Computed values

Task: estimate the learned potential, on a structure that it relaxed and DFT didn't result for the (011̄3) surface plane of NiZrTe₂ (space group P3m1, trigonal).
Answer: adsorption energy of CO by a learned potential, on a structure that it relaxed and DFT didn't -0.92 eV

Q: What does r2SCAN give for the (010) surface of Cd2ZnO3 (space group Imm2)?
A: The surface energy is 1.00 J/m².

Task: estimate the r2SCAN result for the (01-12) surface of α-AlF3 (space group R-3c).
Answer: ionization potential 10.02 eV

Q: What does r2SCAN give for LiZnBeAlS₄ (space group I4̄, tetragonal)?
A: The hole self-trapping energy is 0.09 eV and the depth of the self-trapped hole's level is 0.88 eV.